clean Si(001)-(2×1) under +1.5% biaxial strain, reaction SiH2Cl2(g) → SiHCl2* + H* (dissociative adsorption) at the two atoms of one dimer (bare Si and bare Si), 2.44 nm² slab cell
functional: rev-vdW-DF2//r2SCAN+rVV10
remark: not checked against measurements
adsorption energy before reaction (negative if bound): -0.37 eV
reaction energy (from the separated reactants to the product): -2.21 eV

hydroxylated α-cristobalite SiO2(101) with 4.9 single silanols per nm², reaction O-SiMe3* + O3 → O-SiMe2(CH2-OOOH)* (oxidant's insertion; following O-H* + SiMe3(NMe2) → O-SiMe3* + HNMe2; the grafted Si is bonded to one O of the surface), 1.63 nm² slab cell
functional: RPBE//r2SCAN+rVV10
remark: not checked against measurements
adsorption energy before reaction (negative if bound): 0.12 eV
reaction energy (from the separated reactants to the product): -1.27 eV
reaction energy (from the separated reactants to the product, at the best site found): -1.28 eV